PBE run on Pb2TiMnO6 [P4/mmm] finished: density of states within about 0.2 eV of the Fermi level = 0.157 states/eV per atom, spin polarisation near the Fermi level = 92.23 %, largest spin moment on one atom = 2.726 μB
PBE run on Zr₂Ti₃N₅ [R-3m, rhombohedral] finished: density of states within about 0.2 eV of the Fermi level = 0.410 states/eV per atom